Simulation summary

[r²SCAN] monoclinic Ba2SrNpO6 (space group P21/c): formation energy relative to the convex hull = 0.0 meV per atom, cohesion energy = 5.98 eV per atom, density = 6.71 g/cm³, E_form (SOC) = -3.286 eV per atom; vs observed: Ba2SrNpO6 (phase not stated): formation enthalpy = -3122.5 kJ/mol (298.15 K)
[r2SCAN+U] CuMg30TiO32 (space group P4/mmm): opposite-spin valence band edge below the VBM = 0.01 eV, opposite-spin CBM relative to the overall CBM = 0.60 eV
[r²SCAN] tetragonal LiTl3O4 (space group I-42m): electric field gradient Vzz at Li = -0.136 ×10²¹ V/m², electric field gradient asymmetry η at the lithium nucleus = 0.00, size of the Li NMR quadrupolar coupling CQ = 0.132 MHz, highest ν_NQR(Li) = 0.066 MHz, electric field gradient Vzz at O = -8.84 ×10²¹ V/m², electric field gradient asymmetry η at the oxygen nucleus = 0.85
[r²SCAN] orthorhombic YIn2 (space group Imma): computed VBM–CBM gap = 0.00 eV
[r²SCAN] orthorhombic SrCu5Ga7 (space group Imm2): avg. Bader charge (Sr) = 1.26 e, avg. Bader charge (Cu) = -0.21 e, avg. Bader charge (Ga) = -0.03 e
[r2SCAN+rVV10 shifted to the HSE06 gap] tetragonal Ho4RuBr5 (space group P42/nnm): n(E ⊥ c) at 589 nm = 2.70, c-axis refractive index at 589 nm = 2.62
[r2SCAN+rVV10] orthorhombic BaSrMgAsP (space group Cmc21): avg. Bader charge (Ba) = 1.26 e, avg. Bader charge (Sr) = 1.42 e, avg. Bader charge (Mg) = 1.56 e, avg. Bader charge (As) = -2.15 e, avg. Bader charge (P) = -2.09 e
[r2SCAN+rVV10] monoclinic C12H15N3S2 (space group Cc): electron density-of-states effective mass = 12 m_e, 300 K effective density of conduction-band states NC = 1.1e+21 cm⁻³, spacing of the two lowest CBs = 0.00 eV, hole eff. mass = 36 m_e, density of states effective mass of holes = 21 m_e, effective density of states in the valence band at 300 K = 2.4e+21 cm⁻³
[r²SCAN] Ba5MgGa2 (space group I4/mcm): DOS at the Fermi level = 0.74 per eV per atom
[r2SCAN with spin–orbit coupling] triclinic C10H12O3 (space group P-1): valence-band spin-splitting energy = 0.00 meV, linear spin-splitting coefficient for holes = 0.00 eV Å, conduction band spin-splitting energy = 0.00 meV, SOC-induced spin-splitting parameter α (conduction band) = 0.00 eV Å
[r²SCAN] trigonal Mg2Ag9Al4 (space group P-3m1): volume per atom = 17.0 Å³ per atom
[r²SCAN] rhombohedral Li2UZrO6 (space group R3): computed Eg^dir = 2.33 eV, computed fundamental gap including spin–orbit effects = 2.08 eV
[r2SCAN+rVV10] monoclinic CsKNpS3 (space group C2/c): CBM effective mass = 9.40 m_e
[r²SCAN] Y2Ni4RhSi3 (space group P-4m2): computed VBM–CBM gap = 0.00 eV
[r²SCAN] trigonal K2PdF6 (space group P-3m1): formation energy relative to the convex hull = 0.0 meV per atom, cohesion energy = 3.57 eV per atom, density = 3.80 g/cm³
[r²SCAN] EuAg2Al3 (space group P6/mmm): net magnetic moment μ = 0.00 μB per atom